crystal	space group	case	theory	shear modulus [GPa]	Young's modulus (Y) [GPa]
Li3WO3F3	Cm, #8	-	r2SCAN+rVV10	43	111
CuHg2InTe4	I-42m	-	r2SCAN+rVV10	16.7	44.8
Sc2Pt2Pb	P4/mbm, #127	-	r2SCAN meta-GGA	42	113
VMo3H4	P63/mmc, #194	ISPIN = 1	r2SCAN meta-GGA	88	236
Hf3Ni2CuGa3	P-62m	-	r2SCAN meta-GGA	66	173
Li2BC	P3m1, #156	-	r2SCAN meta-GGA	54	134
La2Pt6Au	R-3m, #166	-	r2SCAN meta-GGA	57	154
TiIrSn	F-43m	no spin	r2SCAN meta-GGA	30	85
LaOS	Cmce, #64	-	r2SCAN meta-GGA	43	111
TaPtSi	Pnma, #62	-	r2SCAN meta-GGA	81.6	220
EuRh2Ge2	I4/mmm, #139	-	r2SCAN meta-GGA	66	164
TlSbS2	P-1, #2	ISPIN = 1	r2SCAN+rVV10	10	27